Calculated properties

| formula | space group | method | result |
|---|---|---|---|
| C<sub>10</sub>H<sub>4</sub>Br<sub>4</sub>N<sub>2</sub> | P-1 | r²SCAN+rVV10 shifted to the HSE06 gap | onset of direct absorption at 1 per μm 4.64 eV; calculated onset above band gap 0.11 eV; onset of direct absorption at 10 per μm 4.67 eV; direct absorption at 589 nm 0.00 per μm; efficiency of an ideal solar cell 0.5 μm thick by direct absorption 0.0 % |
| Na<sub>2</sub>CuBr<sub>4</sub> | C2/m | r²SCAN+rVV10 | energy of formation -1.17 eV per atom |